Calculated properties

Compound	Symmetry	System	Functional	Remark	E_f [eV per atom]
SnGeTe4	Cmc21	-	rev-vdW-DF2	-	-0.1
K2O6IBr	No. 8	-	LAK	doubtful: it includes the strain energy of another functional's geometry	-1.0
TaVS5	I4mm	-	r2SCAN	-	-0.5
MgAlCH	P4/mmm	-	PBE+D3	-	0.1
AsGaS2Te	No. 44	-	PBEsol	-	-0.1
SnPb2C3	No. 44	-	PBEsol	-	1.2
ordered GaTe0.5Se0.5	No. 187	P-6m2 order with 5% unlike pairs	SCAN	doubtful: it includes the strain energy of another functional's geometry	-0.5
ordered Hf0.8Zr0.2N	No. 166	-	PBEsol	-	-2.0